Calculated properties

Ge3Si3N8 in Cc, -1% biaxial strain in the (100) plane by PBE (remark: doubtful) → harmonic mean of the directional hole effective masses 1.476 mₑ
demicheleite-(Br) (bismuth sulfide bromide) in Pnma, orthorhombic by PBEsol+D3 (remark: doubtful) → harmonic mean of the directional hole effective masses 1.006 mₑ